Simulation summary

Within HSE06 on r²SCAN geometries, an O atom (bonded to 2 Ga and 1 Zn at 1.80 to 2.06 Å) in a-InGaZnO4 (cooling rate 270 K/ps) (defect-free, quenched sample 7) (remark: such values missed their lab check; a learned potential made the glass) is found to have a quadrupole coupling C_Q of ¹⁷O of 5.91 MHz.